{"compound": "bare alpha-Al₂O₃ (0001)", "system": "Mg atom (bonded to 3 C, and to 3 O of the surface) of intact adsorbed MgCp2, at a coverage of 0.73/nm²", "method": "r2SCAN ΔSCF on r2SCAN+rVV10 geometries", "remark": "its lab check passed, but had no case like this; partly dissociated, with a bond stretched by over 18%; its calibration, in a metal, may not carry over", "Mg 2p3/2 core-electron binding energy (CEBE) from the adsorbate-free substrate's vacuum level on a scale anchored to one measured line [eV]": 55.43}
{"compound": "amorphous Ga-Zn oxide (Ga:Zn = 2:1)", "system": "Ga atom (bonded to 5 O and 1 H; to 5 O without the defect; 1.76 Å from the defect) at interstitial H (charge -1; as H on metal; nearest metals Ga at 1.7 Å, Ga at 1.8 Å, Ga at 3.2 Å, Ga at 3.3 Å and Ga at 3.6 Å)", "method": "DFT-r2SCAN", "remark": "not checked against measurements; a learned potential made the glass; usually not the lowest form at this charge; includes a lasting rearrangement of the glass; without the cell's charged background, about 0.2 eV higher per unit of positive charge; with the core hole its sign may differ", "initial-state Ga 1s core-level binding energy shift relative to the Ga average in the defect-free film [eV]": 0.26, "Ga 1s binding energy shift without final-state effects, relative to the same atom in the absence of the defect [eV]": -0.07}
{"compound": "amorphous mixed oxide of indium, gallium and zinc in the atomic proportions 1:1:2", "system": "O atom (bonded to 2 In, 1 Ga and 1 Zn; 2.70 Å from the defect) at an O vacancy (charge 0; the missing O was bonded to 2 In and 1 Ga; nearest metals In at 2.0 Å, In at 2.4 Å, Ga at 2.6 Å, Zn at 3.1 Å and In at 3.8 Å)", "method": "LAK on r2SCAN geometries", "remark": "such values missed their lab check; a learned potential made the glass", "¹⁷O quadrupole coupling C_Q (eQV_zz/h) [MHz]": 2.20}
{"compound": "single Mo adatom on uncoated InP(110)", "system": "incl. any reaction with the surface", "method": "rev-vdW-DF2", "remark": "the same calculation in r2SCAN+rVV10 missed its lab check; it reacts with the surface, and a lower structure may well be missing", "adsorption energy relative to the isolated gas-phase atom (positive = exothermic) [eV]": 4.36}
{"compound": "C", "space_group": "Fd-3m", "system": "interstitial K", "method": "DFT-r2SCAN", "remark": "this charge state isn't settled", "minimum K–C interatomic distance in charge state -1 [angstrom]": 1.85, "minimum K–C interatomic distance in charge state -2 [angstrom]": 1.87}
{"compound": "gas-phase dissociation Hmmp → (CH3)2COH + CH2OMe", "system": "parent molecule: 1-methoxy-2-methyl-2-propanol", "method": "r2SCAN-D4//ωB97X-D3(BJ)", "remark": "not checked against measurements", "bond dissociation energy at 0 K [eV]": 3.13}
{"compound": "bixbyite In2O3", "space_group": "Ia-3", "system": "Ca on In's site, charge +1, spin 1, on the In site with 6 O at a mean 2.18 Å, about Ci symmetry, nucleus: In with 5 O at 2.08 to 2.21 Å, 2.55 Å from the atom with the most spin, mean of 2 alike", "method": "DFT-HSE06", "remark": "a lower, rearranged state exists; the isotropic part lacks core polarization", "indium-115 isotropic HFC constant [MHz]": -108, "axial hyperfine parameter b for indium-115 (with A∥ = a + 2b) [MHz]": -1.37}
{"compound": "galena (PbS)", "space_group": "Fm-3m", "system": "interstitial Ta", "method": "DFT-HSE06", "minimum Ta–S interatomic distance in charge state +5 [angstrom]": 2.30}
{"compound": "SiF₂CH₃* → CH₃* + SiF₂* on Si-terminated tetragonal WSi₂(112)", "method": "rev-vdW-DF2", "remark": "not checked against measurements", "energy of reaction with all species adsorbed separately [eV]": -0.16}
{"compound": "Pbcn-Hf₀.₅Zr₀.₅O₂ containing 3.12 at.% Al (cation basis) and 1.56 at.% F (anion basis)", "system": "fully relaxed Zr₁₆Hf₁₅AlO₆₃F supercell, one special quasi-random structure", "method": "DFT-r2SCAN", "remark": "not checked against measurements", "calculated band gap (counting any defect levels) [eV]": 4.95}
{"compound": "Cl on O's site in amorphous Ga-Zn oxide (Ga:Zn = 1:1)", "system": "at an O site originally bonded to Ga at 1.79 Å, Zn at 1.90 Å, Zn at 1.95 Å, Fermi level at the conduction band minimum, against ½Cl2 and ½O2", "method": "DFT-r2SCAN", "remark": "a learned potential made the glass; not checked against measurements; one site in one model; the ion has left its site, so it's more like an interstitial near a neutral vacancy", "formation energy at charge -1 [eV]": 1.80}
{"compound": "unsupported (101) nanosheet comprising 8 cationic layers of orthorhombic Pca21-ZrO₂", "system": "polar axis [001], F-substituted surfaces, 2 O per 37 Å² on each face exchanged for 2 F apiece", "method": "r2SCAN+rVV10", "remark": "not checked against measurements; it may have no barrier to the lower form; only metastable", "mean bond length of F bound to 3 cations (inside the film) [Å]": 2.26, "mean Bader charge of F bound to 3 cations (inside the film) [e]": -0.81}
{"compound": "reaction AlH3(N(CH3)3)(g) + 1/2 [RhCl(CO)2]2(g) → Rh(s) + AlCl(g) + N(CH3)3(g) + 2 CO(g) + 3/2 H2(g)", "method": "RPBE//rev-vdW-DF2", "remark": "this method missed its lab check, putting depositions too far uphill", "reaction energy (electronic) [eV]": 1.80, "Gibbs reaction energy at 200 °C, all gases at 1 bar each [eV]": -1.01, "Gibbs reaction energy at 300 °C, all gases at 1 bar each [eV]": -1.55, "Gibbs reaction energy at 400 °C, all gases at 1 bar each [eV]": -2.08}
{"compound": "interstitial C at the coincidence interface of Al-terminated θ-CuAl2(001) with O-terminated α-quartz SiO2(0001)", "system": "one solute atom per 1.08 nm², matched at 3:5 surface cells, rotated by 15°, SiO2 strained by 3.5% and -0.4%", "method": "DFT-r2SCAN", "remark": "not checked against measurements; an idealized interface, with no sites tried inside the SiO2; the partner has distorted; the conductor would break within itself first; the fracture surfaces are metastable; the bare oxygen-rich face may have a lower form", "EFS^seg, bulk CuAl₂ interstitial site to CuAl₂ fracture surface (negative if bound) [eV]": -0.18}
{"compound": "CuAl2", "space_group": "I4/mcm", "system": "Ar trapped at a vacancy of Al, Ar next to 11 Al and 4 Cu, including the vacancy's formation, Ar taken from Ar gas, removed Al referred to the pure element", "method": "RPBE on rescaled r2SCAN geometries", "remark": "not checked against measurements", "solution energy without ZPE correction [eV]": 4.84, "solution energy with zero-point vibrational energy (ZPVE) evaluated at the r2SCAN level [eV]": 4.87}
{"compound": "amorphous SiO₂ surface with a coverage of 4.1 OH/nm²", "system": "etch step (*O)2Si(OH)2 + HF(g) → (*O)SiF(OH)2 + *OH (HF breaking the Si-O back bond; once the site has reacted with 1 H2O), Si center with Si-O distances of 1.61, 1.63, 1.63 and 1.63 Å before reaction, 1.63 Å bond cleaved, 1.45 nm² simulation cell", "method": "transition-state theory on HSE06-D3(BJ)//r2SCAN+rVV10 with a CCSD(T) cluster correction", "remark": "r2SCAN+rVV10 missed its lab check on barriers; one patch of a glass that a learned potential made; one site of one small amorphous model; the surface is metastable, as it has a lower form", "log10 of the reaction rate per free site in s⁻¹ from the gas phase at 1 Torr and 25 °C": -13.6, "log10 of the reaction rate per free site in s⁻¹ from the gas phase at 1 Torr and 250 °C": -6.9, "log10 of the reaction rate per free site in s⁻¹ from the gas phase at 1 Torr and 600 °C": -3.3, "log10(k/s⁻¹) for barrier crossing from the adsorbed state at 25 °C": -12.3, "log10(k/s⁻¹) for barrier crossing from the adsorbed state at 250 °C": -1.9, "log10(k/s⁻¹) for barrier crossing from the adsorbed state at 600 °C": 3.5}